Calculated properties

chalcopyrite MgSnAs₂ by r2SCAN and r2SCAN+rVV10 -> n_o 3.069, n_c 3.188